Simulation summary

At the r²SCAN+rVV10 level, MgCp2 adsorbed on α-quartz SiO2(0001) with 9.7 geminal silanols per nm² (adsorbed without dissociation, 0.70/nm²) (remark: this method missed its lab check) shows a ΔE_ads (negative means binding) of -0.51 eV.